At the PBE+D3 level, β-caesium chloride shows an E − E(CsCl-type) of -1.37 meV atom⁻¹.